| Crystal | Symmetry | System | Method | Calculated band gap [eV] |
|---|---|---|---|---|
| CdZn2S2Te | P3m1 | (11-20) surface, 6.1 Å film | HISS | 2.96 |
| TaPt2Ni | Pmmn | - | HSE06 | 0.00 |
| TaWN2 | Cmc21 | - | HSE06 | 0.00 |
| AuMgBa2(110) slab | P4/mmm, tetragonal | 5.7 Å film | HSE06 | 0.00 |